{"formula": "cadmium metaborate", "sg": "I4/m", "xc": "MACE-MPA-0 (machine-learned potential)", "bulk modulus [GPa]": 48}
{"formula": "ordered Mg0.25Hg0.75S", "sg": "P-43m", "xc": "BLYP", "bulk modulus [GPa]": 43}
{"formula": "YSc2Pd3", "sg": "P4/mmm", "xc": "PET-OMat-S (machine-learned potential)", "bulk modulus [GPa]": 101}
{"formula": "VPd5As", "sg": "P4/mmm", "xc": "GGA-PBEsol", "bulk modulus [GPa]": 185}
{"formula": "Fe3Co", "sg": "P2/m", "xc": "PET-OMat-S (machine-learned potential)", "bulk modulus [GPa]": 162}
{"formula": "Mn4Co3Ni", "sg": "Amm2", "xc": "r²SCAN", "remark": "doubtful: a missing or small moment may come from starting with too little spin, or none", "bulk modulus [GPa]": 297}
{"formula": "AlSBr", "sg": "P21/m", "case": "on the lattice of AlSCl", "xc": "rev-vdW-DF2", "bulk modulus [GPa]": 28}
{"formula": "BaGd2Se3", "sg": "P-3m1", "xc": "r²SCAN", "remark": "not the ground state", "bulk modulus [GPa]": 63}
{"formula": "CrHf2NbN4", "sg": "I-4m2", "xc": "PET-OMat-S (machine-learned potential)", "bulk modulus [GPa]": 246}
{"formula": "PbMn2F6", "sg": "P-31m", "xc": "GGA-PBEsol", "bulk modulus [GPa]": 67}
{"formula": "Mg2Al", "sg": "C2/c", "xc": "r²SCAN", "bulk modulus [GPa]": 51}
{"formula": "WRhCoCu", "sg": "F-43m", "case": "on the lattice of NbRhCoCu", "xc": "r²SCAN", "bulk modulus [GPa]": 226}
{"formula": "Zr3WSe6", "sg": "R-3", "xc": "PET-OMat-S (machine-learned potential)", "bulk modulus [GPa]": 74}
{"formula": "Sc4GaC2Pb", "sg": "P-6m2", "xc": "GGA-PBEsol", "bulk modulus [GPa]": 95}
{"formula": "BeCdSiO4", "sg": "I-4", "xc": "HSE", "bulk modulus [GPa]": 122}
{"formula": "NbCuAl", "sg": "Imma", "case": "on the lattice of ZrCuAl", "xc": "HSE", "bulk modulus [GPa]": 92}
{"formula": "CdBe3S3Se", "sg": "Amm2", "xc": "PET-MAD-S 1.6 (machine-learned potential)", "bulk modulus [GPa]": 77}
{"formula": "EuAgAl3", "sg": "I4mm", "xc": "r²SCAN", "bulk modulus [GPa]": 69}
{"formula": "MgZrBi", "sg": "P4/nmm", "xc": "r²SCAN", "bulk modulus [GPa]": 67}
{"formula": "SrMnAgP", "sg": "P4/nmm", "xc": "PET-OMat-S (machine-learned potential)", "bulk modulus [GPa]": 55}
{"formula": "Ru4Co2PdNi", "sg": "Amm2", "xc": "PET-OMat-S (machine-learned potential)", "bulk modulus [GPa]": 228}
{"formula": "Au3Ag7", "sg": "C2/m", "xc": "PET-OMAD-S (machine-learned potential)", "bulk modulus [GPa]": 125}
{"formula": "In5AlN3P3", "sg": "P3m1", "xc": "PET-OMAD-S (machine-learned potential)", "bulk modulus [GPa]": 90}
{"formula": "Cd3Be2S5", "sg": "Imm2", "xc": "PET-OMat-S (machine-learned potential)", "bulk modulus [GPa]": 65}